Computed values

We ran r²SCAN+rVV10 on PCl3 (Pnma) and found that its average partial charge on phosphorus by Bader partitioning is 1.62 e and its average partial charge on chlorine by Bader partitioning is -0.54 e.